Computed values

## rutile titanium(IV) oxide, Mn-on-Ti substitution, charge -2, spin 5/2, about D2h symmetry, nucleus: Ti with 6 O at 1.87 to 1.99 Å, 3.56 Å from the atom with the most spin, mean of 4 alike
r²SCAN on HSE06 geometries results
remark: hardly checked against measurements for such a metal; in a test radical the isotropic part was over 25% off the all-electron value
⁴⁷Ti isotropic hyperfine coupling constant: 0.16 MHz
⁴⁷Ti anisotropic hyperfine coupling b (A∥ = a + 2b): -0.16 MHz